First-principles data

formula	system	theory	bond length d(O-C) [Å]	bond length d(O-Si) [Å]	height above the topmost non-hydrogen atom of the adsorbate-free surface [Å]
β-Si₃N₄(0001) slab terminated by 6.0 NH₂ and 6.0 NH per square nanometer of surface	O atom (in a molecule with no bond to the surface; bonded to C and Si; one of 3 alike) of intact adsorbed Si(nPr)(OMe)3, coverage 0.67 per nm²	r²SCAN+rVV10	1.42	1.64	4.8